Computed values

Ni [Fm-3m], in tension along [111], other stresses relaxed
functional: DFT (PBEsol)
energy relative to the unstrained structure at 1% tensile strain: 1.3 meV per atom
energy relative to the unstrained structure at 2.5% tensile strain: 7.3 meV per atom
energy relative to the unstrained structure at 5% tensile strain: 27.4 meV per atom
energy relative to the unstrained structure at 7.5% tensile strain: 58.2 meV per atom
energy relative to the unstrained structure at 10% tensile strain: 97.6 meV per atom
energy relative to the unstrained structure at 12.5% tensile strain: 143.9 meV per atom